DFT results

Ag3BiSe4 (I-42m)
functional: PBEsol
energy of formation: -0.04 eV per atom

hexagonal Co4InNi intermetallic (No. 187)
functional: LDA
remark: without LO-TO splitting
top optical phonon: 324 cm⁻¹

orthorhombic LiTaS3 (lithium tantalum sulfide) (No. 62), +2% biaxial strain parallel to (010)
functional: PBEsol
hole mass (harmonic mean over directions): 0.773 m_e
energy relative to the unstrained cell: 5.109 meV/atom
mean in-plane stress, positive in tension: 2.314 GPa

Co3AgAl4 (P4/mmm)
functional: HSE06
calculated band gap: 0.00 eV